Calculated properties

[PBEsol ΔSCF on r2SCAN+rVV10 geometries] Ir(111) with a quarter monolayer of O adsorbed at fcc hollows in a (2×2) pattern, Si atom (in Cl3Si; bonded to 3 Cl, and to O of the surface) of reacted SiCl4 (split into Cl3Si (on Ir and O) and Cl (on Ir)), surface concentration Γ = 0.98 nm⁻² (remark: not checked against measurements; other products may be lower): Si 2p3/2 CLS relative to Si coordinated to 4 Cl in an isolated SiCl4 molecule, with the pre-adsorption surface work function added = -2.27 eV
[r2SCAN+rVV10] (101)-oriented alpha-cristobalite SiO2 with 4.9 Q3 Si-OH surface sites per nm², gain peak (mostly the O-H stretch of OH bonded to Mo) in the infrared difference spectrum (after less before, reacting groups only, field normal to the surface, 20 cm-1 line width) of the step O-MoCl4* + H2O + H2O → O-MoCl3(OH)* + HCl + H2O (earlier: MoCl5 binds at O-H and loses Cl as HCl), computational cell 1.6 nm² in area (remark: not checked against measurements; the product may have lower forms): IR band strength gained per cell, quoted for a single line with the same peak height = 9.4 km/mol